rhombohedral Sr3Re2O9 (space group R-3m, No. 166) was studied in HSE06, where its calculated E_gap equals 0.00 eV.
Ba3Y2O5F2 (space group I4/mmm) was studied in HSE06, where its calculated E_gap equals 5.22 eV.
orthorhombic Ba3Pt3Ga8 (space group Immm, No. 71) was studied in r²SCAN, where its calculated E_gap equals 0.00 eV.
orthorhombic AgCdVO4 (space group Pnma, No. 62) was studied in HSE06, where its calculated E_gap equals 3.53 eV.
Within r²SCAN, B2 PrHg (remark: 4f levels left out) is found to have a calculated E_gap of 0.00 eV.
Within HSE06, Tl3Ho2TmSe6 (space group C2/m) (remark: 4f levels left out) is found to have a calculated E_gap of 1.64 eV.
triclinic Li3NiAl2O6 (space group P-1, No. 2) was studied in HSE06, where its calculated E_gap equals 2.52 eV.
Cs2Hg3Br8 (space group C2/m) was studied in HSE06, where its calculated E_gap equals 3.62 eV.